Crystal  Space group  System  Functional  Remark  Result
low-density amorphous InGaZnO₄ (4.75 g/cm³)  -  O atom (bonded to 2 Ga and 2 Zn; 3.44 Å from the defect) at an O vacancy (charge +2; the missing O was bonded to 2 In and 2 Zn; nearest metals Zn at 1.9 Å, Zn at 2.3 Å, In at 2.3 Å, In at 3.0 Å and Zn at 3.3 Å)  r²SCAN  such values missed their lab check; a learned potential made the glass; the structure isn't a minimum in HSE06; includes a lasting rearrangement of the glass  ¹⁷O C_Q 3.16 MHz; η_Q 0.89
hafnium oxide  Pca2₁, orthorhombic  diffusion of interstitial Mo, path: the lowest for long-range travel along one line, charge +2  r²SCAN  a change of spin could lower the barrier; not checked against measurements  diffusion energy barrier 2.98 eV
the gas-phase dissociation RhH2Cl → RhH2 + Cl  -  -  B2GP-PLYP-D3(BJ)//ωB97X-D3(BJ)  not checked against measurements; a species has a lower, rearranged form  dissociation energy at 0 K 3.15 eV
MgO  Fm-3m  P on O's site, in its lowest form at each charge  HSE  not checked against measurements  relaxation volume in charge state -1 with the Fermi level at the valence band maximum 24.8 Å³; defect relaxation volume in charge state -1 at E_F = E_CBM 14.5 Å³; biaxial strain coefficient of the formation energy ((001) plane, tensile strain positive) in charge state -1, Fermi energy at the valence-band maximum -352 meV/%; rate of change of formation energy with axial tensile strain, stress applied along [110] only, charge -1, electron chemical potential at the valence band maximum -168 meV/%
gaseous ReF6  -  name: rhenium hexafluoride  r2SCAN-D4//ωB97X-D3(BJ)  not checked against measurements  ionisation energy (vertical) 10.70 eV; adiabatic ionization energy (AIE) 10.57 eV; vertical electron affinity 3.42 eV; AEA 3.84 eV; anion VDE 4.24 eV
bare Mo(110)  -  Br atom (bonded to Hf, and to 3 Mo of the surface; one of 2 alike) of intact adsorbed HfBr4, coverage 0.89 per nm²  RPBE ΔSCF on r2SCAN+rVV10 geometries  not checked against measurements; partly dissociated, with a bond stretched by over 18%  Br 3d5/2 CLS vs. Hf-bonded Br in gas-phase HfBr₄ (WF of the adsorbate-free surface added) -1.66 eV
α-AlF3  R-3c  interstitial W  r2SCAN with HSE06 band edges  a lower state may be missing; spin-orbit coupling matters here, and is left out; less sure for a partly filled d or f shell; an unsure finite-size correction; the host's gap may be too narrow  (4+/3+) transition level above the valence band 1.82 eV; (4+/3+) transition level below the conduction band 8.69 eV; (3+/2+) triple donor level above the valence band 3.97 eV; (3+/2+) triple donor level below the conduction band 6.54 eV; (2+/+) double donor level above the valence band 6.71 eV; (2+/+) double donor level below the conduction band 3.81 eV
gaseous pyridine  -  C atom (bonded to H and 2 C; the lower in binding energy of 2 such; one of 2 alike), single molecule in vacuum  RPBE ΔSCF on r2SCAN+rVV10 geometries  -  vacuum-referenced C 1s core-level binding energy calibrated against one experimental peak 290.62 eV; C 1s chemical shift referenced to the carbon atom bonded to 4 H in the free CH₄ molecule -0.22 eV
Si(001)-2x1:H containing one surface C atom, placed at the closest like site that is not a bonded neighbour of the reaction site  -  reaction H* + H* → H2(g) (recombinative desorption) at the two atoms of one dimer (Si-H and Si-H), surface cell area 2.36 nm²  r2SCAN+rVV10  not checked against measurements  reaction energy with products at infinite separation 2.18 eV; reaction energy to the adsorbed products, before desorption 2.17 eV; product desorption energy 0.01 eV
gaseous Rh(acac)2⁺  -  singlet, cation of: bis(acetylacetonato)rhodium  r2SCAN-D4//ωB97X-D3(BJ)  a ground state's spin is unsure  ΔE_elec(triplet − singlet) -0.16 eV
amorphous TiO2 with 4.1 OH per nm²  -  reaction O-H* + Ru(EtCp)2 → O-Ru(EtCp)* + EtCpH (Ru(EtCp)2 = bis(ethylcyclopentadienyl)ruthenium) at a full inhibitor layer of aniline (bound by aniline + OH* → C6H6N* + H2O; 2.7 per nm²), less one molecule per cell,, 1.46 nm² cell  HSE06-D3(BJ)//r2SCAN+rVV10  not checked against measurements; an unconfirmed saddle; one patch of a glass that a learned potential made  energy of the transition state with respect to the separated reactants 1.09 eV; barrier height measured from the adsorbed state 2.37 eV; ΔE_TS = E_TS(with inhibitor) − E_TS(without inhibitor), best site on each surface 0.75 eV
the gas-phase dissociative electron attachment e⁻ + HfCl3(NEt2) → HfCl3 + NEt2⁻  -  -  PBE0-D3(BJ)//ωB97X-D3(BJ)  not checked against measurements  thermochemical threshold E_th(0 K) 3.53 eV